First-principles data

HISS gives a Se vacancy–Cl complex near the amorphous HfO₂/monolayer WSe₂ interface (1.6 Å into the monolayer WSe2 from interface 1) (remark: one site in one model; one charge is only metastable; its depth differs with its charge; the same calculation in HSE06 missed its lab check) an energy separation from the monolayer WSe₂ VBM up to the (-2/-3) transition level of 1.83 eV.